Simulation summary

formula & space group & method & magnetization M [μ_B/atom] & measured \\
\hline
rhombohedral bismuth iron oxide & R3c & GGA-PBEsol & 0.00 & BiFeO3 (perovskite): saturation moment per atom = 0.01 μB (in a saturating field, 5 K, weak ferromagnetism of canted antiferromagnet, epitaxial film, SQUID magnetometry) \\